Q: What does HSE06 on r2SCAN+rVV10 geometries give for Ca-Si codoped zincblende Al0.75Sc0.25N with 4.17% and 4.17% of the cations replaced, respectively (zero stress, one Al32Sc12Si2Ca2N48 special quasirandom structure (SQS)) (remark: this method missed its lab check)?
A: The computed band gap (counting any defect levels) is 3.59 eV.

Task: estimate the r2SCAN meta-GGA result for Cr-doped antipolar orthorhombic Pbca Hf0.5Zr0.5O2 with 18.8% Cr on the cation sites and 4.69% charge-compensating O vacancies on the O sites (zero stress, one Hf13Zr13Cr6O61 special quasirandom structure (SQS)) (remark: not checked against measurements).
Answer: computed band gap (counting any defect levels) 1.54 eV

Task: estimate the DFT-LDA result for polar orthorhombic (Pca21) Hf0.5Zr0.5O2 with Ca on 6.25% of the cation sites and Ta on 12.5% of the cation sites (zero stress, one Hf13Zr13Ta4Ca2O64 special quasirandom structure (SQS)) (remark: not checked against measurements).
Answer: computed band gap (counting any defect levels) 3.47 eV

Q: What does HSE06 on r2SCAN+rVV10 geometries give for Gd-doped polar orthorhombic HfO2 (Pca2₁) with Gd on 6.25% of cation sites and charge-compensating vacancies on 1.56% of O sites ((001) layer, -3% biaxial strain, one quasi-random Hf30Gd2O63 structure, lowest polarization-inversion path found with no constraint on the path, 32 formula units) (remark: 4f levels left out)?
A: The computed band gap (at the transition state) is 4.96 eV.